Computed values

Formula & System & Functional & Remark & Nuclear quadrupole coupling constant C_Q of ¹⁷O [MHz] & EFG tensor asymmetry \\
\hline
low-density amorphous InGaZnO$_{4}$ (5.53 g/cm³) & O atom (bonded to 1 In, 1 Ga and 1 Zn; 3.50 Å from the defect) at interstitial H (charge +1; as a hydroxyl; nearest metals Ga at 2.3 Å, In at 2.8 Å, In at 2.9 Å, In at 3.2 Å and In at 3.3 Å) & DFT-r2SCAN & such values missed their lab check; a learned potential made the glass & 5.76 & 0.36 \\